Calculated properties

| crystal | case | functional | remark | bond length Cl-Hf [Å] | bond length Cl-In (to the surface) [Å] | height above the adsorbate-free surface's top heavy atom [Å] |
|---|---|---|---|---|---|---|
| clean In0.5Ga0.5As(110) | Cl atom (bonded to Hf, and to In of the surface) of intact adsorbed HfCl4, adsorbed at an areal density of 0.69/nm² | r2SCAN+rVV10 | the alloy is an ordered stand-in | 2.41 | 2.83 | 1.7 |